Q: What does hybrid DFT (HSE06) give for the Ta–Zr complex (Ta_Hf–Zr_Hf) in HfO₂ (hafnium oxide) (space group Pca2₁) (charge -1, spin 1, about C1 symmetry, nucleus: Ta with 7 O at 2.12 to 2.30 Å, part of the defect and with the most spin) (remark: transition-metal guests' couplings missed their lab check; much of the isotropic part may be the PAW potential's error; the PAW potential made test molecules' isotropic parts too large; the electron may be partly the host's own; the orbital term is left out, and may be large; the isotropic part lacks core polarization; in a test radical the isotropic part was over 25% off the all-electron value)?
A: The ¹⁸¹Ta principal hyperfine constant of smallest magnitude is -415 MHz, the principal ¹⁸¹Ta HFCC (second largest in magnitude) is -456 MHz and the ¹⁸¹Ta hyperfine tensor principal value of largest magnitude is -467 MHz.